1. YFe2Al2B [P4/mmm, tetragonal]: r2SCAN meta-GGA unscreened intraband plasma energy 2.49 eV, first (lowest) plasmon energy 16.12 eV, α_s (opaque sample) 50 %, luminous transmittance T_lum for a 10 nm thin film 35 %, ⟨ε_2^inter⟩ (800–2500 nm) 33